Relaxed structures from a DFT study of Te on As's site at the perfect screw dislocation in GaAs (F-43m)

They can include metastable forms and reference structures, such as a clean host or a free molecule. Learned potentials proposed many of the starting structures, and made any amorphous part.

The defect in the dipole's cell (As287Ga288Te, net moment 1 μB), relaxed in r2SCAN:
576
Lattice="21.2493 -19.6576 2.0034 20.655 19.6576 -2.0062 0 0 16.0337" pbc="T T T"
Ga 30.107 10.235 -0.975
As 27.776 9.467 -0.756
Ga 13.839 6.891 -0.679
As 13.843 9.344 -0.75
As 25.457 6.186 -0.565
Ga 16.155 10.179 -0.597
Ga 23.121 10.264 -0.568
As 16.154 12.633 -0.561
Ga 25.428 13.563 -0.595
As 18.51 6.123 -0.506
Ga 20.818 6.967 -0.489
As 20.809 9.421 -0.53
As 23.114 12.72 -0.508
Ga 18.461 13.477 -0.472
Ga 18.538 3.671 -0.362
As 18.439 15.931 -0.326
Ga 20.737 16.786 -0.296
Ga 40.724 0.401 0.023
As 20.66 19.235 -0.032
Ga 5.789 0.485 0.111
As 25.69 -3.67 0.388
Ga 14.122 -2.954 0.38
As 5.689 2.924 0.383
Ga 36.002 3.612 0.44
Ga 28.001 -2.836 0.468
Ga 30.044 0.233 0.638
As 33.7 2.734 0.62
Ga 8.004 3.697 0.618
As 11.853 -3.881 0.691
As 8.01 6.162 0.731
As 30.409 -6.94 0.836
Ga 11.812 -6.296 0.77
Ga 31.293 6.947 0.907
As 10.337 9.4 0.981
As 31.29 9.407 0.977
As 9.46 -6.968 1.117
Ga 10.33 6.94 1.061
Ga 32.722 -6.152 1.207
As 28.935 6.262 1.223
Ga 12.67 10.166 1.212
As 32.709 -3.677 1.293
As 12.727 2.783 1.328
Ga 26.61 10.288 1.289
As 15.018 6.088 1.371
As 17.325 9.376 1.424
As 24.293 9.457 1.42
As 26.614 12.747 1.361
Ga 14.986 13.443 1.434
Ga 7.041 -2.765 1.526
Ga 15.031 3.631 1.518
Ga 28.843 3.857 1.451
As 21.986 6.156 1.524
Ga 17.332 6.922 1.474
Ga 24.294 7.002 1.451
Ga 19.636 10.218 1.475
As 19.627 12.672 1.525
Ga 21.934 13.517 1.521
As 4.74 -3.636 1.583
Ga 35.034 -2.934 1.597
As 26.604 2.884 1.595
As 10.712 -0.568 1.659
As 19.707 2.85 1.678
Ga 22.008 3.701 1.662
As 21.901 15.969 1.679
Ga 12.946 0.369 1.916
Ga 26.595 0.405 1.921
As 17.5 -0.454 2.02
As 34.936 -0.487 1.964
As 24.323 -0.405 1.993
Ga 2.282 0.44 2.002
Ga 19.792 0.402 1.965
Ga 37.244 0.371 2.027
As 6.959 -0.331 2.094
As 20.009 -16.806 2.291
Ga 22.311 -15.952 2.306
As 22.192 -3.696 2.288
Ga 17.57 -2.905 2.272
Ga 24.494 -2.847 2.328
As 22.286 -13.498 2.443
As 19.922 -6.988 2.441
Ga 22.232 -6.148 2.444
As 15.268 -3.752 2.401
As 37.186 2.815 2.394
Ga 4.535 3.732 2.405
Ga 17.633 -12.74 2.49
Ga 24.597 -12.661 2.516
As 17.623 -10.282 2.541
As 24.595 -10.203 2.545
Ga 19.936 -9.444 2.49
Ga 15.28 -6.206 2.537
As 15.318 -13.58 2.589
As 26.912 -6.905 2.606
As 29.264 -3.624 2.614
Ga 10.611 -2.913 2.611
Ga 26.909 -9.36 2.678
As 9.176 3.012 2.72
Ga 32.492 3.654 2.737
Ga 12.967 -9.477 2.757
As 12.968 -7.028 2.771
Ga 29.245 -6.096 2.783
As 32.479 6.112 2.842
Ga 30.111 10.25 3.036
Ga 9.076 0.608 3.066
Ga 29.965 0.614 3.115
As 11.524 6.105 3.134
As 33.927 -7.044 3.202
Ga 8.288 -6.097 3.186
Ga 11.525 3.64 3.228
As 30.139 3.025 3.305
Ga 13.844 6.909 3.334
Ga 27.764 7.033 3.28
As 13.838 9.366 3.264
As 27.777 9.482 3.268
As 8.314 -3.627 3.361
Ga 31.573 -2.921 3.351
As 25.457 6.191 3.449
Ga 16.155 10.184 3.412
Ga 23.118 10.257 3.441
As 16.151 12.638 3.449
Ga 25.424 13.554 3.406
As 18.502 6.112 3.503
Ga 20.812 6.958 3.519
As 20.806 9.413 3.478
As 23.112 12.711 3.499
Ga 18.46 13.48 3.538
As 36.23 -3.762 3.576
Ga 3.545 -2.83 3.647
As 16.216 2.809 3.583
Ga 18.527 3.656 3.648
Ga 25.454 3.736 3.587
Ga 38.527 -2.909 3.7
As 23.16 2.886 3.693
As 18.435 15.935 3.687
Ga 20.733 16.79 3.718
As 27.849 -0.35 3.939
As 38.474 -0.457 3.964
As 3.388 -0.392 3.989
As 20.942 -0.428 3.997
Ga 16.263 0.371 3.965
Ga 23.214 0.436 3.971
Ga 40.76 0.402 4.009
As 20.649 19.239 3.998
As 13.936 -0.483 4.067
Ga 5.654 0.441 4.074
Ga 33.906 0.366 4.079
As 23.482 -16.769 4.286
Ga 18.837 -15.996 4.33
As 18.732 -3.729 4.292
Ga 21.031 -2.877 4.263
Ga 18.76 -6.182 4.439
As 25.687 -3.645 4.395
Ga 14.078 -2.926 4.387
As 31.675 -0.584 4.363
As 5.711 2.908 4.393
As 18.806 -13.54 4.473
As 25.763 -13.473 4.526
Ga 21.117 -12.696 4.456
As 21.106 -10.24 4.497
Ga 23.421 -9.401 4.533
As 16.451 -7.021 4.527
As 23.409 -6.944 4.474
Ga 27.995 -2.792 4.466
Ga 35.992 3.633 4.455
Ga 14.153 -12.758 4.639
Ga 16.459 -9.475 4.562
Ga 25.725 -6.104 4.565
As 33.685 2.786 4.638
Ga 28.077 -12.654 4.698
As 14.146 -10.308 4.711
As 28.078 -10.203 4.704
As 11.744 -3.662 4.677
Ga 7.999 3.833 4.678
As 30.414 -6.971 4.85
Ga 11.759 -6.146 4.771
As 7.989 6.254 4.755
Ga 30.405 -9.426 4.934
Ga 31.277 6.948 4.91
As 10.341 9.408 4.991
As 31.287 9.407 4.984
As 9.451 -6.944 5.133
Ga 10.335 6.952 5.068
Ga 32.768 -6.304 5.197
As 28.947 6.193 5.238
Ga 12.671 10.17 5.247
As 32.809 -3.887 5.27
Ga 26.597 10.3 5.299
As 12.721 2.734 5.368
Ga 28.93 3.737 5.366
As 15.013 6.07 5.38
As 17.324 9.372 5.431
As 24.288 9.454 5.43
As 26.598 12.749 5.374
Ga 7.06 -2.807 5.5
Ga 15.028 3.607 5.537
As 21.98 6.158 5.534
Ga 17.327 6.914 5.484
Ga 24.288 6.999 5.462
Ga 19.637 10.216 5.483
As 19.631 12.673 5.532
Ga 14.986 13.439 5.451
Ga 21.941 13.521 5.528
As 4.746 -3.652 5.583
Ga 35.079 -2.962 5.593
As 26.625 2.924 5.593
Ga 9.041 0.557 5.673
As 19.7 2.849 5.688
Ga 21.999 3.705 5.676
As 21.913 15.976 5.683
Ga 19.771 0.4 5.949
Ga 26.678 0.48 5.893
As 17.492 -0.462 5.971
As 35.139 -0.511 5.955
As 6.832 -0.387 6.024
As 24.392 -0.385 5.995
Ga 37.382 0.372 6.025
Ga 12.852 0.329 6.131
Ga 2.284 0.44 6.051
As 20.014 -16.808 6.298
Ga 22.314 -15.958 6.311
As 22.201 -3.686 6.303
Ga 17.559 -2.91 6.269
Ga 24.502 -2.83 6.343
As 22.289 -13.504 6.45
As 15.26 -3.761 6.383
As 37.197 2.809 6.389
Ga 4.534 3.73 6.388
Ga 17.634 -12.733 6.502
Ga 24.6 -12.663 6.525
Ga 19.938 -9.438 6.502
As 19.925 -6.983 6.454
Ga 15.277 -6.213 6.532
Ga 22.237 -6.141 6.456
As 15.319 -13.567 6.61
As 17.624 -10.277 6.555
As 24.59 -10.21 6.553
As 26.9 -6.933 6.607
As 29.224 -3.664 6.593
Ga 12.961 -9.479 6.731
Ga 26.909 -9.389 6.68
As 12.959 -7.025 6.718
As 9.171 2.869 6.653
Ga 29.223 -6.122 6.781
Ga 10.61 -3.013 6.824
Ga 32.435 3.641 6.772
As 32.46 6.107 6.846
As 31.649 -0.604 6.929
Ga 30.104 10.242 7.043
As 10.697 -0.589 7.081
As 11.508 6.101 7.139
Ga 8.267 -6.104 7.207
Ga 31.568 -3.036 7.159
Ga 11.48 3.64 7.204
As 33.923 -7.042 7.258
As 30.115 2.889 7.304
Ga 13.84 6.889 7.342
Ga 27.76 7.039 7.252
As 13.843 9.341 7.274
As 27.771 9.482 7.262
As 8.272 -3.648 7.4
Ga 16.156 10.177 7.422
Ga 25.427 13.566 7.423
As 18.509 6.123 7.514
As 25.458 6.189 7.455
Ga 20.818 6.967 7.531
As 20.809 9.422 7.489
Ga 23.12 10.266 7.45
As 16.154 12.632 7.46
As 23.114 12.722 7.511
Ga 18.462 13.475 7.546
As 36.226 -3.767 7.602
Ga 3.56 -2.822 7.65
As 16.239 2.815 7.602
Ga 25.471 3.733 7.604
Ga 38.521 -2.912 7.718
As 23.167 2.889 7.696
Ga 18.535 3.671 7.659
As 18.44 15.929 7.695
Ga 20.738 16.785 7.723
Ga 33.805 0.309 7.884
As 38.462 -0.465 8.018
As 3.488 -0.38 8.006
As 20.918 -0.421 7.996
As 27.753 -0.404 7.951
Ga 16.427 0.38 7.973
Ga 23.207 0.437 7.955
Ga 40.739 0.4 8.041
As 20.66 19.234 7.991
As 14.186 -0.504 8.057
Ga 5.791 0.485 8.129
Ga 29.95 0.576 8.242
As 23.479 -16.767 8.299
Ga 18.841 -15.99 8.337
As 18.72 -3.722 8.298
Ga 21.021 -2.87 8.269
Ga 18.752 -6.176 8.447
As 25.69 -3.662 8.401
Ga 14.122 -2.953 8.398
As 5.69 2.924 8.401
Ga 35.98 3.607 8.445
As 18.811 -13.538 8.479
As 25.766 -13.473 8.538
Ga 21.121 -12.697 8.462
As 21.108 -10.243 8.504
Ga 23.421 -9.404 8.542
As 16.44 -7.014 8.536
As 23.408 -6.95 8.483
Ga 28.004 -2.826 8.489
Ga 16.448 -9.471 8.572
Ga 25.723 -6.116 8.571
As 33.67 2.731 8.612
Ga 8.005 3.697 8.636
Ga 14.132 -12.745 8.65
Ga 28.073 -12.633 8.742
As 14.126 -10.282 8.718
As 28.077 -10.186 8.73
As 11.853 -3.88 8.709
As 8.011 6.162 8.749
Ga 11.812 -6.294 8.788
Ga 30.411 -9.417 8.945
As 30.406 -6.958 8.853
Ga 31.285 6.964 8.912
As 10.337 9.401 9
As 31.292 9.42 8.994
As 9.459 -6.962 9.134
Ga 10.331 6.941 9.08
Ga 32.723 -6.178 9.202
As 28.938 6.263 9.223
Ga 12.667 10.177 9.23
As 32.72 -3.713 9.267
As 12.726 2.785 9.348
Ga 28.946 3.841 9.282
Ga 26.608 10.297 9.306
As 15.017 6.09 9.392
As 17.324 9.379 9.444
As 24.293 9.461 9.438
As 26.614 12.754 9.38
Ga 14.978 13.451 9.448
Ga 7.041 -2.764 9.544
Ga 15.029 3.634 9.539
As 21.988 6.158 9.543
Ga 17.331 6.924 9.494
Ga 24.296 7.006 9.465
Ga 19.635 10.22 9.494
As 19.624 12.674 9.545
Ga 21.932 13.518 9.54
As 4.739 -3.634 9.602
Ga 35.038 -2.937 9.593
As 26.661 2.905 9.587
As 10.712 -0.566 9.676
As 19.707 2.85 9.699
Ga 22.006 3.702 9.683
As 21.899 15.969 9.699
As 34.91 -0.495 9.93
Ga 12.945 0.371 9.934
Ga 26.607 0.433 9.919
As 17.502 -0.453 10.044
As 24.337 -0.397 10.001
Ga 2.282 0.44 10.023
Ga 19.794 0.404 9.995
Ga 37.226 0.362 10.02
As 6.959 -0.33 10.113
As 20.013 -16.807 10.306
Ga 22.314 -15.952 10.323
As 22.197 -3.692 10.305
Ga 17.571 -2.904 10.292
Ga 24.5 -2.838 10.345
As 15.27 -3.751 10.419
As 37.18 2.808 10.392
Ga 4.535 3.733 10.423
As 22.286 -13.499 10.46
Ga 17.629 -12.743 10.506
Ga 24.597 -12.662 10.533
Ga 19.935 -9.444 10.507
As 19.923 -6.988 10.457
Ga 22.233 -6.145 10.462
As 15.312 -13.584 10.603
As 17.621 -10.285 10.557
As 24.593 -10.205 10.562
As 26.909 -6.91 10.619
Ga 15.281 -6.204 10.554
As 29.266 -3.639 10.605
Ga 10.612 -2.911 10.628
Ga 26.906 -9.363 10.694
As 9.176 3.014 10.738
Ga 32.484 3.653 10.736
Ga 12.968 -9.472 10.773
As 12.97 -7.024 10.788
Ga 29.238 -6.1 10.793
Ga 30.065 0.584 10.785
As 32.484 6.114 10.838
Ga 9.076 0.609 11.084
Ga 30.114 10.255 11.051
As 33.917 -7.031 11.222
Ga 8.288 -6.094 11.204
As 30.141 2.99 11.21
Ga 11.524 3.643 11.246
As 11.523 6.109 11.153
Ga 31.578 -2.888 11.272
Ga 27.771 7.037 11.27
As 13.833 9.378 11.284
As 27.78 9.485 11.279
As 8.315 -3.625 11.379
Ga 13.841 6.919 11.353
Ga 16.151 10.193 11.43
Ga 25.424 13.554 11.426
As 18.502 6.113 11.521
As 25.466 6.193 11.46
Ga 20.812 6.96 11.536
As 20.806 9.415 11.496
Ga 23.118 10.258 11.458
As 16.143 12.648 11.467
As 23.112 12.712 11.517
As 36.215 -3.754 11.592
As 16.217 2.81 11.602
Ga 25.475 3.735 11.565
Ga 18.452 13.486 11.556
Ga 38.514 -2.907 11.715
Ga 3.543 -2.83 11.666
As 23.179 2.887 11.703
Ga 18.527 3.658 11.667
As 18.423 15.941 11.705
Ga 20.723 16.792 11.736
As 27.948 -0.327 11.87
As 38.446 -0.456 11.975
As 3.387 -0.392 12.009
As 20.97 -0.422 12.021
Ga 16.263 0.372 11.985
Ga 23.252 0.437 11.995
Ga 40.739 0.4 12.024
As 20.636 19.241 12.013
As 13.936 -0.482 12.085
Ga 33.837 0.298 12.064
Ga 5.653 0.442 12.092
As 31.608 -0.615 12.168
As 23.482 -16.77 12.304
Ga 18.833 -15.999 12.34
As 18.74 -3.725 12.309
Ga 21.04 -2.872 12.281
As 25.709 -3.634 12.404
Ga 14.079 -2.925 12.404
As 5.711 2.909 12.411
As 18.804 -13.542 12.488
As 25.764 -13.472 12.543
Ga 21.116 -12.696 12.472
As 21.108 -10.239 12.513
Ga 23.423 -9.397 12.55
As 16.455 -7.019 12.543
As 23.415 -6.939 12.49
Ga 18.764 -6.179 12.456
Ga 28.021 -2.764 12.456
Ga 36.008 3.628 12.457
Ga 16.462 -9.472 12.578
Ga 25.732 -6.094 12.579
As 33.71 2.757 12.602
Ga 14.156 -12.756 12.652
Ga 28.077 -12.651 12.715
As 14.15 -10.305 12.725
As 28.079 -10.199 12.72
As 11.745 -3.66 12.694
Ga 7.998 3.836 12.696
Ga 11.761 -6.143 12.788
As 7.989 6.257 12.772
As 30.414 -6.959 12.864
Ga 31.302 6.95 12.903
Ga 30.404 -9.413 12.95
As 10.339 9.418 13.008
As 31.293 9.408 12.997
Ga 10.335 6.96 13.085
As 9.452 -6.941 13.151
Ga 32.761 -6.256 13.214
Ga 28.893 3.776 13.195
As 28.964 6.215 13.236
As 32.778 -3.84 13.266
Ga 12.665 10.193 13.265
Ga 26.6 10.293 13.315
As 12.72 2.734 13.384
As 15.012 6.073 13.395
As 17.323 9.376 13.446
As 24.29 9.453 13.446
As 26.599 12.744 13.392
Ga 7.06 -2.807 13.518
As 21.984 6.158 13.548
Ga 17.326 6.917 13.5
Ga 24.292 6.997 13.47
Ga 19.635 10.219 13.498
As 19.629 12.676 13.547
Ga 14.978 13.452 13.471
Ga 21.939 13.522 13.544
As 4.746 -3.652 13.602
Ga 35.051 -2.947 13.609
As 26.635 2.922 13.589
Ga 15.027 3.609 13.552
Ga 9.04 0.557 13.69
As 19.709 2.85 13.702
Ga 22.01 3.705 13.684
As 21.911 15.977 13.698
Ga 26.799 0.474 13.868
As 17.5 -0.461 13.987
As 35.085 -0.502 13.983
As 6.833 -0.387 14.042
As 24.475 -0.374 14.012
Ga 19.782 0.401 13.964
Ga 37.337 0.362 14.037
Ga 12.849 0.329 14.148
Ga 2.275 0.441 14.067
As 20.007 -16.809 14.312
Ga 22.309 -15.959 14.326
As 22.218 -3.678 14.318
Ga 17.563 -2.908 14.284
As 15.263 -3.759 14.399
Ga 24.525 -2.823 14.353
As 37.194 2.805 14.405
Ga 4.531 3.731 14.404
As 22.289 -13.504 14.466
Ga 17.636 -12.732 14.517
Ga 24.6 -12.661 14.541
Ga 19.941 -9.435 14.518
As 19.931 -6.979 14.47
Ga 15.28 -6.211 14.548
Ga 22.244 -6.135 14.472
As 15.323 -13.569 14.621
As 17.627 -10.275 14.57
As 24.593 -10.206 14.569
As 26.909 -6.922 14.622
As 29.246 -3.633 14.605
Ga 12.967 -9.475 14.745
Ga 26.912 -9.38 14.695
As 12.961 -7.022 14.734
As 9.171 2.87 14.669
Ga 32.646 3.676 14.723
Ga 29.23 -6.091 14.792
Ga 10.609 -3.014 14.841
As 32.478 6.123 14.855
As 10.695 -0.589 15.098
As 31.669 -0.537 15.091
Ga 8.267 -6.105 15.224
Ga 31.59 -2.954 15.19
Ga 11.48 3.641 15.22
As 11.508 6.103 15.153
As 33.911 -7.013 15.279
Te 30.132 2.805 15.342
Ga 27.759 7.021 15.269
As 8.272 -3.649 15.418
As 36.208 -3.754 15.622
As 16.241 2.814 15.615
Ga 25.478 3.735 15.608
Ga 38.506 -2.906 15.738
Ga 3.559 -2.822 15.666
As 23.176 2.886 15.707
As 38.441 -0.458 16.034
As 3.486 -0.379 16.02
As 20.939 -0.419 16.006
As 27.794 -0.41 16.02
Ga 33.784 0.288 15.984
Ga 16.426 0.379 15.985
Ga 23.238 0.434 15.956
As 14.185 -0.505 16.071
As 23.475 -16.766 16.315
As 18.726 -3.718 16.313
Ga 21.029 -2.868 16.281
Ga 18.836 -15.993 16.353
As 18.81 -13.539 16.496
Ga 21.119 -12.698 16.478
As 21.109 -10.243 16.521
As 23.409 -6.952 16.5
Ga 18.756 -6.173 16.463
As 25.766 -13.471 16.555
Ga 16.455 -9.465 16.588
Ga 23.422 -9.405 16.559
As 16.443 -7.01 16.553
Ga 25.724 -6.12 16.587
Ga 14.154 -12.732 16.665
As 14.132 -10.273 16.734
As 28.079 -10.18 16.746
Ga 28.073 -12.629 16.758
Ga 30.411 -9.404 16.963
